Computed values

A full inhibitor layer of CF3COOH (bound by CF3COOH + OH* → C2O2F3* + H2O) on amorphous SiO2 film surface with an areal OH density of 4.1/nm² (lateral cell area 1.45 nm², 3.4 molecules per square nanometre) was studied in ωB97M-V//r²SCAN+rVV10 (remark: r2SCAN+rVV10 missed its lab check on layers' densities and losses; one patch of a glass that a learned potential made; the slab has a lower form), where its mean reaction energy per molecule equals 0.07 eV and its reaction energy of putting back the most weakly held molecule equals 0.21 eV.

Within optB88-vdW//r²SCAN+rVV10, a full inhibitor layer of butanethiol (bound by BuSH → C4H9S* + ½ H2) on bare molybdenum(110) (lateral cell area 1.54 nm², 5.9 molecules per square nanometre) (remark: r2SCAN+rVV10 missed its lab check on layers' densities and losses) is found to have a mean reaction energy per molecule of -2.61 eV and a reaction energy of putting back the most weakly held molecule of -2.44 eV.

Within rev-vdW-DF2//r²SCAN+rVV10, a full inhibitor layer of methoxytrimethylsilane (bound by SiMe3(OMe) + H* → SiC3H9* + CH4O) on amorphous Al2O3 film surface with an areal OH density of 7.2/nm² (lateral cell area 1.11 nm², 2.7 molecules per square nanometre) (remark: r2SCAN+rVV10 missed its lab check on layers' densities and losses; one patch of a glass that a learned potential made; sensitive to the site; the slab has a lower form; this layer may not form) is found to have a mean reaction energy per molecule of -0.43 eV and a reaction energy of putting back the most weakly held molecule of -0.43 eV.

A full inhibitor layer of bis(dimethylamino)dimethylsilane (bound by SiMe2(NMe2)2 + H* → SiC4H12N* + C2H7N) on amorphous HfO2 film surface with an areal OH density of 6.7/nm² (lateral cell area 1.19 nm², 1.7 molecules per square nanometre) was studied in ωB97M-V//r²SCAN+rVV10 (remark: r2SCAN+rVV10 missed its lab check on layers' densities and losses; one patch of a glass that a learned potential made; sensitive to the site; the full layer is bonded otherwise than a lone molecule), where its mean reaction energy per molecule equals -1.33 eV and its reaction energy of putting back the most weakly held molecule equals -1.30 eV.

A full inhibitor layer of CF3COOH (bound by CF3COOH → C2O2F3* + ½ H2) on bare TiN(100) (1.78 nm² cell, 5.6 molecules per nm²) was studied in rev-vdW-DF2//r²SCAN+rVV10 (remark: r2SCAN+rVV10 missed its lab check on layers' densities and losses), where its mean reaction energy per molecule equals -2.24 eV and its reaction energy of putting back the most weakly held molecule equals -1.88 eV.

A full inhibitor layer of 2,2,6,6-tetramethyl-3,5-heptanedione (enol) (bound by Hthd + NH2* → C11H19O2* + NH3) on amorphous Si3N4 with 4.3 NH2 and 4.3 NH per nm² (1.16 nm² cell, 1.7 molecules per nm²) was studied in rev-vdW-DF2//r²SCAN+rVV10 (remark: r2SCAN+rVV10 missed its lab check on layers' densities and losses; one patch of a glass that a learned potential made; the slab has a lower form; this layer may not form), where its mean reaction energy per molecule equals -0.38 eV and its reaction energy of putting back the most weakly held molecule equals -0.53 eV.

Within optB88-vdW//r²SCAN+rVV10, a full inhibitor layer of benzaldehyde (bound by benzaldehyde → C7H5O* + ½ H2) on bare tungsten(110) (lateral cell area 1.48 nm², 2.0 molecules per square nanometre) (remark: r2SCAN+rVV10 missed its lab check on layers' densities and losses) is found to have a mean reaction energy per molecule of -3.24 eV and a reaction energy of putting back the most weakly held molecule of -3.21 eV.

Within RPBE//r²SCAN+rVV10, a full inhibitor layer of (3-aminopropyl)triethoxysilane (bound by APTES → SiC9H22NO3* + ½ H2) on bare Ru(0001) (1.57 nm² cell, 1.3 molecules per nm²) (remark: r2SCAN+rVV10 missed its lab check on layers' densities and losses) is found to have a mean reaction energy per molecule of 1.07 eV and a reaction energy of putting back the most weakly held molecule of 1.64 eV.

Within optB88-vdW//r²SCAN+rVV10, a full inhibitor layer of 1,3-dimethylimidazol-2-ylidene (bound by IMe → C5H7N2* + ½ H2) on bare copper(111) (lateral cell area 1.48 nm², 3.4 molecules per square nanometre) (remark: r2SCAN+rVV10 missed its lab check on layers' densities and losses) is found to have a mean reaction energy per molecule of -0.81 eV and a reaction energy of putting back the most weakly held molecule of -0.43 eV.